DFT results

According to MACE-MPA-0 (machine-learned potential), AuNi [Pm-3m] has a formation energy of 0.12 eV/atom.